Simulation summary

formula; case; method; remark; dissociation energy at 0 K [eV]
the gas-phase dissociation MnCp(CO)(PF3)⁺ → Mn(CO)(PF3)⁺ + Cp; -; ωB97M-V//ωB97X-D3(BJ); "not checked against measurements; a ground state's spin is unsure"; 3.45
gas-phase dissociation AlCl2(dmae)⁺ → AlCl2 + dmae⁺ (rearranged); dmae: 2-dimethylaminoethoxo; ωB97M-V//ωB97X-D3(BJ); not checked against measurements; 1.57
the gas-phase dissociation Ru(CO)4(NCMe)⁻ (in loosely held pieces) → Ru(CO)3(NCMe)⁻ (rearranged) + CO; NCMe: acetonitrile; ωB97M-V//ωB97X-D3(BJ); "not checked against measurements; the ion may have a lower form"; 1.44
gas-phase dissociation La(NH2)(OEt)2⁺ → La(OEt)2 + NH2⁺; -; ωB97M-V//ωB97X-D3(BJ); not checked against measurements; 7.57
gas-phase dissociation MoO2H(iPr-amd)⁻ → Mo(O)H(iPr-amd) + O⁻; iPr-amd: N,N'-diisopropylacetamidinato; ωB97M-V//ωB97X-D3(BJ); "not checked against measurements; a ground state's spin is unsure"; 5.73
gas-phase dissociation SbCl2(OSiMe3)⁺ → SbCl(OSiMe3)⁺ + Cl; -; ωB97M-V//ωB97X-D3(BJ); not checked against measurements; 1.78
the gas-phase dissociation NbCl5(NHMe2)⁻ → NbCl4(NHMe2) + Cl⁻; -; ωB97M-V//ωB97X-D3(BJ); not checked against measurements; 2.28
gas-phase dissociation AsMe2(OSiMe3)⁺ → AsMe2 + OSiMe3⁺ (rearranged); -; ωB97M-V//ωB97X-D3(BJ); not checked against measurements; 1.72